Simulation summary

Formula; Case; Method; Remark; C-H bond length, charge state 0 [Å]; C-H stretch harmonic vibrational frequency in the 0 charge state [cm-1]; Anharmonic C–H stretching frequency, charge state 0 [cm-1]; Harmonic ν(C-D) at q = 0 [cm-1]; Anharmonic C-D stretching frequency, charge state 0 [cm-1]
O vacancy with added H and OH near the interface of SiO2 on the polar faces of 4H-SiC; in a-SiO2 0.7 Å from interface 2, the C-face 4H-SiC(000-1)/a-SiO2 interface; DFT-r2SCAN; "one site in one model; its depth differs with its charge; this method missed its lab check"; 1.098; 3025; 2909; 2221; 2158